Simulation summary

The reaction [C5H7O2]* + Mo(CO)6 → [C5H7O2]Mo(CO)5* + CO at a full inhibitor layer of acetylacetone (enol) (bound by Hacac → C5H7O2* + ½ H2; 2.7 per nm²) on clean (110) facet of W (cell footprint 1.48 nm²) was studied in optB88-vdW//r²SCAN+rVV10 (remark: not checked against measurements), where its E_TS − E(separated reactants) equals 1.46 eV, its energy barrier with respect to the adsorbed state equals 1.96 eV, its adsorbed-product state energy with respect to the isolated reactants equals 0.91 eV and its reaction energy from the separated reactants to the separated products equals 0.92 eV.